Calculated properties

| crystal | symmetry | case | method | remark | log10 of the vacancy concentration per host atom required to trap 50% of the Ar at 100 °C | log10 of the vacancy concentration per host atom required to trap 50% of the Ar at 400 °C | log10 of the vacancy concentration per host atom required to trap 50% of the Ar at 800 °C |
|---|---|---|---|---|---|---|---|
| ruthenium aluminide (RuAl) | Pm-3m | Ar bound to the Ru vacancy | r2SCAN | not checked against measurements; the small cell strains the interstitial, raising its energy | -80.5 | -44.6 | -27.9 |